Simulation summary

We ran HSE06 on TaMoSi₂C₄ (P3m1, trigonal) (remark: doubtful: it includes the strain energy of another functional's geometry) and found that its formation enthalpy is 0.13 eV atom⁻¹.
When MgGeSbAs (P1, triclinic) is calculated with PBEsol, the formation enthalpy is -0.06 eV atom⁻¹.
We ran vdW-DF-cx on Hf₂MoSe₄Te₂ (P6̄m2, hexagonal) (remark: doubtful: it includes the strain energy of another functional's geometry) and found that its formation enthalpy is -0.87 eV atom⁻¹.
We ran r2SCAN+rVV10 on B3AlSb3As (Pmm2) and found that its formation enthalpy is 0.22 eV atom⁻¹.
When Ta₃SnO₈ (P2, monoclinic) is calculated with LDA (remark: doubtful: it includes the strain energy of another functional's geometry), the formation enthalpy is -2.86 eV atom⁻¹.
When Mg₂PbZnTe₄ (Pm, monoclinic) is calculated with r²SCAN, the formation enthalpy is -0.69 eV atom⁻¹.
When Fe₇Ni (Pmmm, orthorhombic) is calculated with OFR2 (remark: doubtful: it includes the strain energy of another functional's geometry), the formation enthalpy is 0.02 eV atom⁻¹.
When MgPd₅Ga₂ (I4/mmm, tetragonal) is calculated with r²SCAN, the formation enthalpy is -0.63 eV atom⁻¹.